NaCuP6O16 (#12)
functional: PBEsol
formation energy per atom: -1.99 eV per atom